bare (110) face of tungsten, reaction Mo(NtBu)2(NMe2)2 → Mo(NtBu)2(NMe2)* + NMe2* (Mo(NtBu)2(NMe2)2 = bis(tert-butylimido)bis(dimethylamido)molybdenum) at a full inhibitor layer of (dimethylamino)trimethylsilane (bound by SiMe3(NMe2) → SiC5H14N* + ½ H2; 2.0 per nm²), surface cell area 1.48 nm² | r2SCAN+rVV10 (remark: an unconfirmed saddle; the inhibitors move aside, over an unknown barrier) | Bader charge of the reacting W atom at the transition state 0.20 e | Bader charge of the reacting Mo atom at the transition state 2.06 e | Bader charge of the reacting N atom at the transition state -1.15 e